First-principles data

DFT (PBE) gives the La_Sr defect in cubic perovskite strontium titanate (1 out of 8) a substitution energy of -1.05 eV.
DFT (PBEsol) predicts that the N_C defect in TaSiC2 (P-4m2) (1 out of 16) (remark: doubtful: it includes the strain energy of another functional's geometry) has a substitution energy of -2.07 eV.
DFT (PBEsol) gives the Ti_Ga defect in GaInSc2N4 (P21/m) (1 out of 4) a substitution energy of -3.05 eV.
MACE-MPA-0+D3(BJ) (machine-learned potential) gives Se substituting for I (site 2 of 2) in beta-BiI (C2/m) (1 in 12) a substitution energy of 0.59 eV.
DFT (PBEsol) predicts that the W_Nb defect in ordered Ta0.5Nb0.5Al3 (P4/mmm) (1 out of 4) has a substitution energy of 1.25 eV.
DFT (PBEsol) gives the Ge_Si defect (next to 1 Nb, 9 Si, 1 Ta and 3 W) in WNbTaSi6 (P2) (1 out of 24) a substitution energy of 0.55 eV.
PBEsol+D3 gives the Ge_Al defect (site 2 of 4) in Al4Te2SeS (P3m1) (1 out of 16) (remark: doubtful: it includes the strain energy of another functional's geometry) a substitution energy of 1.50 eV.
PBEsol+D3(BJ) predicts that the Cl_O defect (site 1 of 2) in ZnMg2O3 (Immm) (1 out of 15) (remark: doubtful: it includes the strain energy of another functional's geometry) has a substitution energy of 5.50 eV.
TPSS predicts that the Si_P defect (site 4 of 5) in B6P5As (Cm) (1 out of 15) (remark: doubtful: it includes the strain energy of another functional's geometry) has a substitution energy of 1.57 eV.
DFT (PBE) gives Au substituting for Hg in CdHgTe2 (P3m1) (1 in 9) (remark: doubtful: it includes the strain energy of another functional's geometry) a substitution energy of 1.30 eV.
DFT (PBE) predicts that the Si_P defect (site 2 of 2) in ordered InP0.4As0.6 (Cm) (1 out of 6) (remark: doubtful: it includes the strain energy of another functional's geometry) has a substitution energy of 1.58 eV.
PET-OMat-S+D3(BJ) (machine-learned potential) predicts that Cd substituting for Al (site 3 of 6) in GaAl6P7 (Cm) (1 in 18) has a substitution energy of 1.65 eV.
DFT (PBEsol) predicts that Se substituting for S (site 5 of 6) in HgZn2S3 (P3m1) (1 in 18) has a substitution energy of 0.25 eV.
DFT (PBE) gives the Ge_In defect in corundum-type indium oxide (1 out of 12) a substitution energy of 0.77 eV.
PET-OMAD-S (machine-learned potential) gives the S_Ge defect (next to 4 Ge) in ordered Si0.5Ge0.4Sn0.1 (Imm2) (1 out of 20) a substitution energy of 1.09 eV.
DFT (PBEsol) predicts that the F_O defect (next to 2 Ru and 1 W) in RuWO4 (P-421m) (1 out of 16) has a substitution energy of 0.68 eV.
PET-OMat-S+D3(BJ) (machine-learned potential) predicts that Cl substituting for S (site 4 of 7) in W4S7Se (Cm) (1 in 14) has a substitution energy of 0.78 eV.
DFT (PBE) gives Sn substituting for Al (next to 1 As and 3 P) in Al2PAs (R3m) (1 in 14) (remark: doubtful: it includes the strain energy of another functional's geometry) a substitution energy of 1.95 eV.
rev-vdW-DF2 gives the Cd_Re defect in Ru3Re (P63/mmc) (1 out of 6) (remark: doubtful: it includes the strain energy of another functional's geometry) a substitution energy of 2.31 eV.
DFT (PBE) predicts that In substituting for Hg (site 2 of 2) in Cd2HgS3 (P3m1) (1 in 6) (remark: doubtful: it includes the strain energy of another functional's geometry) has a substitution energy of -0.58 eV.
LAK predicts that Bi substituting for Sb (site 2 of 2) in GeSb2Se2Te2 (R3m) (1 in 8) (remark: doubtful: it includes the strain energy of another functional's geometry) has a substitution energy of -0.32 eV.
PET-OMat-S (machine-learned potential) gives the Re_Nb defect in C11b niobium disilicide (I4/mmm) (1 out of 9) a substitution energy of -0.24 eV.
DFT (PBEsol) predicts that Cl substituting for O (next to 1 Al and 1 Ta) in Pb2AlTaO6 (P4/mmm) (1 in 18) (remark: doubtful: it includes the strain energy of another functional's geometry) has a substitution energy of 4.74 eV.
DFT (PBE) gives the F_O defect (next to 1 Ta) in Ta2ScYO8 (P2) (1 out of 16) a substitution energy of 1.09 eV.
DFT-LDA gives mercury on the scandium site in Ge2Sc2Te5 (P-3m1) (1 in 8) (remark: doubtful: it includes the strain energy of another functional's geometry) a substitution energy of 3.14 eV.
rev-vdW-DF2 predicts that As substituting for S (site 3 of 4) in GeSb2S4 (R3m) (1 in 16) has a substitution energy of 1.12 eV.
PET-OMat-S (machine-learned potential) gives Bi substituting for Mg in MgCdZnO3 (P3m1) (under -1% of biaxial strain in the (0001) plane, 1 in 4) a substitution energy of 5.95 eV.
DFT-LDA gives the C_Ge defect (site 4 of 4) in GeSi2 (Cm) (1 out of 12) (remark: doubtful: it includes the strain energy of another functional's geometry) a substitution energy of 1.38 eV.
r2SCAN meta-GGA gives the Au_Hg defect in HgPt3 (Pm-3m) (1 out of 8) (remark: doubtful) a substitution energy of 0.06 eV.
MACE-MPA-0 (machine-learned potential) gives the Ga_In defect in zinc-blende indium antimonide (1 out of 16) a substitution energy of -0.07 eV.
SevenNet-0+D3(BJ) (machine-learned potential) gives the Cd_In defect in ordered Sc0.6In0.4N (R-3m) (1 out of 6) a substitution energy of 0.44 eV.
PET-OMat-S (machine-learned potential) gives the Cr_W defect in WSiC2 (R3m) (1 out of 7) a substitution energy of -0.18 eV.